Computed values

α-quartz SiO2(0001) with 9.7 geminal silanols per nm², C atom (in C11H25HfN3; bonded to H, 2 C and Hf; one of 5 alike) of reacted HfCp(NMe2)3 (turned into C11H25HfN3 (with H2 from the slab, on O)), coverage 0.70 per nm² / r2SCAN ΔSCF on r2SCAN+rVV10 geometries (remark: its lab check passed, but had no case like this; other products may be lower) / C 1s BE (vs. E_vac of the adsorbate-free surface, one-point calibration to experiment) 290.97 eV
hydroxylated monoclinic HfO2(-111) surface (2.3 terminal OH/nm², 2.3 bridging OH/nm²), C atom (in C3H5O2; bonded to 2 H and 2 C) of reacted EtCOOH (split into C3H5O2 (on Hf) and H (on O)), surface coverage 0.76 nm⁻² / PBEsol ΔSCF on r2SCAN+rVV10 geometries (remark: its lab check passed, but had no case like this; other products may be lower) / C 1s BE (vs. E_vac of the adsorbate-free surface, one-point calibration to experiment) 290.56 eV
hydrogen-passivated Si(100)-2×1 surface with a single H on every dimer atom, C atom (in C2H6Al; bonded to 3 H and Al; one of 2 alike) of the adsorbed product of the step Si-H* + AlMe3 → Si-AlMe2* + CH4, surface coverage 0.85 nm⁻² / PBEsol ΔSCF on r2SCAN+rVV10 geometries (remark: its lab check passed, but had no case like this; the product may have lower forms) / C 1s BE (vs. E_vac of the adsorbate-free surface, one-point calibration to experiment) 288.58 eV
clean Ir(111) surface, C atom (in C3H9Si; bonded to 3 H and Si; one of 3 alike) of reacted SiHMe3 (split into C3H9Si (on Ir) and H (on Ir)), surface coverage 0.98 nm⁻² / RPBE ΔSCF on r2SCAN+rVV10 geometries (remark: its lab check passed, but had no case like this; other products may be lower) / EB(C 1s) (EF = 0, calibrated to one experimental line) 283.04 eV
amorphous InGaZnO4 with a surface OH density of 6.9 nm⁻², C atom (bonded to 3 H and N; one of 2 alike) of intact adsorbed HNMe2, surface coverage 0.86 nm⁻² / PBEsol ΔSCF on r2SCAN+rVV10 geometries (remark: its lab check passed, but had no case like this; one small patch, and a learned potential made the glass; the surface is metastable, as it has a lower form) / C 1s BE (vs. E_vac of the adsorbate-free surface, one-point calibration to experiment) 290.86 eV
gaseous phenol, C atom (bonded to H and 2 C; the highest in binding energy of 3 such; one of 2 alike), free molecule / r2SCAN ΔSCF on r2SCAN+rVV10 geometries / C 1s binding energy (referenced to the vacuum level, calibrated to one measured line) 290.34 eV / C 1s CLS relative to C coordinated to 4 H in an isolated CH4 molecule -0.51 eV / initial-state contribution to the carbon 1s chemical shift from carbon with 4 bonded hydrogen neighbours in CH4 vapour 0.79 eV / C 1s BE shift due to final-state effects, referenced to C with 4 bonded H neighbors in CH4 vapor -1.30 eV
clean TiN(100), C atom (in C3H7Cl2Si; bonded to 2 H and 2 C) of reacted Si(nPr)Cl3 (split into C3H7Cl2Si (on Ti) and Cl (on Ti)), surface coverage 0.86 nm⁻² / PBEsol ΔSCF on r2SCAN+rVV10 geometries (remark: its lab check passed, but had no case like this; other products may be lower; the hole is probably overscreened in this small cell; a charge-transfer final state, so the main line may lie higher) / EB(C 1s) (EF = 0, calibrated to one experimental line) 285.65 eV
clean RuAl(110), C atom (in C4F3; bonded to F and 2 C, and to Ru of the surface) of reacted hexafluorobutadiene (split into 3 × F (on Al and Ru) and C4F3 (on Al and Ru)), surface coverage 1.00 nm⁻² / r2SCAN ΔSCF on r2SCAN+rVV10 geometries (remark: its lab check passed, but had no case like this; other products may be lower) / EB(C 1s) (EF = 0, calibrated to one experimental line) 286.35 eV